Simulation summary

| Formula | Symmetry | Case | Method | Calculated band-gap energy [eV] |
|---|---|---|---|---|
| BiSb3S3 | No. 166 | -1% (0001) biaxial strain | r2SCAN+D3(BJ) | 0.00 |